First-principles data

BeNi4Si [C2/m], (310) surface plane, spin-restricted by r²SCAN → electron work function 5.1 eV
NiMgO2 [Imma] by Boltzmann equation in r2SCAN+U (remark: without scattering by spins) → κL,max/κL,min at 300 K from the r²SCAN+U phonon BTE 1.07, lattice thermal conductivity along the least conductive direction at 300 K (BTE, r2SCAN+U) 36.20 W/mK, average lattice thermal conductivity at 300 K (r2SCAN+U) 37.8 W/mK
Ga2ZnCd [P42/mnm] by r2SCAN, from the optical spectrum → Drude plasma frequency 5.13 eV
Mo3Mg2O8 [P63mc] by r2SCAN+U → shear modulus 84 GPa, Young's modulus 219 GPa
SnMgAsP [I212121] by HSE06 → computed band gap 1.7 eV
BeSiS3 [C2221] by r2SCAN+rVV10 → theoretical density 2.46 g/cc, energy relative to the most stable decomposition products 37 meV/atom, atomization energy per atom 4.49 eV/atom
Sr3BaCs4Sb3AsO12 [P3] by r²SCAN → computed band gap 3.1 eV
Sc4Te3I2 [P-3m1], (0001) surface plane by r2SCAN+rVV10 → surface energy σ 0.1 J/m²
CdMg2As2 [Fdd2] by r2SCAN+rVV10 → shear modulus 29 GPa, Young's modulus 74 GPa
Pd2Ba2CsSi15 [F-43m] by r²SCAN → net magnetization 0.0 μB/atom
Zr3B4N [R-3m], spin-orbit: if heavy by r²SCAN → electrical resistivity due to phonon scattering at 300 K in the direction of highest conductivity (r²SCAN plus any spin-orbit coupling correction) 13.23 micro-ohm cm, r2SCAN electrical resistivity anisotropy ratio (max/min, including any SOC correction) 1.05, electrical resistivity due to phonon scattering at 77 K in the Ziman approximation, using r2SCAN with any correction for spin-orbit interaction 0.84 micro-ohm cm, temperature coefficient of the phonon-limited resistivity at 300 K (r2SCAN, with any spin-orbit correction) 0.479 % per K, Drude relaxation time at 300 K 14.9 fs, plasma energy ħω_p (r2SCAN) 4.90 eV
BaCu2O4 [Cmmm] by r2SCAN+rVV10 with independent particles and HSE06's gap, at long wavelengths → independent-particle birefringence Δn in the long-wavelength limit 0.649, long-wavelength refractive index (IPA) 2.09